DFT results

According to RPBE ΔSCF on r2SCAN+rVV10 geometries, a C atom (bonded to 3 H and Si; C-Si 1.91 Å) of intact adsorbed SiMe3(NHSiMe3) on O-covered Ir(111) (0.25 ML, fcc sites, 2×2) (0.98 nm⁻² coverage) (remark: not checked against measurements) has a core-level C 1s binding-energy shift (relative to C bonded to 3 H and Si in gaseous SiMe3(NHSiMe3), after adding the adsorbate-free surface's work function) of -0.96 eV.
At the optB88-vdW//rev-vdW-DF2 level, the reaction Al(C2H5)F* → Al(C2H5)* + F* on Al/Rh-terminated RhAl(110) (remark: this method puts whole depositions too far uphill) shows a ΔE of reaction with adsorbates at infinite separation of 0.72 eV.
At the transition-state theory on ωB97M-V//r2SCAN+rVV10 level, the reaction O-H* + Hf(NMe2)4 → O-Hf(NMe2)3* + HNMe2 (Hf(NMe2)4 = tetrakis(dimethylamido)hafnium) at a full inhibitor layer of trimethoxy(phenyl)silane (bound by SiPh(OMe)3 + H* → SiC8H11O2* + CH4O; 2.5 per nm²), less one molecule per cell, on amorphous HfO₂ film surface with an areal OH density of 6.7/nm² (lateral cell area 1.19 nm², under 10 Pa of gas) (remark: not checked against measurements; a higher saddle may lie on the way; a surface atom is drawn up, over an unknown barrier; an unconfirmed saddle; one patch of a glass that a learned potential made; the reference layer relaxed to a lower form; with estimated vibrations) shows a log10 of the site-normalised net rate (s⁻¹) at 150 °C, parallel reactions not considered of -4.7, a log10 of the site-normalised net rate (s⁻¹) at 250 °C, parallel reactions not considered of -4.7 and a log10 of the site-normalised net rate (s⁻¹) at 350 °C, parallel reactions not considered of -4.8.
At the PBEsol on HSE06 geometries level, a C-for-N substitution in wurtzite AlN in P6₃mc (charge 0, spin 1/2, about Cs symmetry, nucleus: N with 4 Al at 1.89 to 1.92 Å, 3.08 Å from the atom with the most spin) shows a ¹⁴N Fermi contact hyperfine constant of 5.53 MHz, a ¹⁴N dipolar HFCC A_dip (A∥ = A_iso + 2A_dip) of 3.62 MHz, a ¹⁴N NQCC of 0.50 MHz and a N↑ − N↓ in the atom's Voronoi cell of 0.070 electrons.
According to rev-vdW-DF2, CH₂C(CH)N adspecies on the Al termination of CuAl₂(001) (theta phase) (remark: the surface itself rearranges) has a Bader net charge Q_ads of -2.96 e, a ΔWF on adsorption, 1.46 nm² per adsorbate of -0.03 eV and an ω_max of the adsorbate (harmonic) of 3057 cm-1.
According to r2SCAN meta-GGA, an In atom (bonded to 5 O; 2.90 Å from the defect) at interstitial H (charge +1; as a hydroxyl; nearest metals Ga at 2.5 Å, Ga at 2.6 Å, In at 2.7 Å, In at 2.8 Å and In at 2.9 Å) in amorphous In-Ga oxide (In:Ga = 2:1) (remark: not checked against measurements; a learned potential made the glass; without the cell's charged background, about 0.2 eV higher per unit of positive charge; with the core hole its sign may differ) has a ΔEB(In 1s, initial state) with respect to the pristine-film In average of -0.38 eV and an initial-state indium 1s core-electron binding energy minus that of the same atom without the defect of -0.12 eV.
At the RPBE on rescaled r2SCAN geometries level, a substrate-free layer, 1.22 nm thick, parallel to the (112̄0) plane of Ru in P6₃/mmc (thickness of 9 atomic planes) (remark: functionals differ widely on its moments) shows a maximum magnetic moment per atomic site of 0.44 μB, a minimum atomic magnetic moment m_min (negative when opposite to the largest moment) of -0.01 μB and a net magnetic moment per 18-atom cell (sum of atomic moments) of 1.66 μB.
According to rev-vdW-DF2, gaseous SbCl5 (from the crystal with space group C2221) has a dipole moment magnitude of 0.00 D, a lowest harmonic vibrational frequency of 53 cm-1 and a mean Sb–Cl bond distance of 2.350 Å.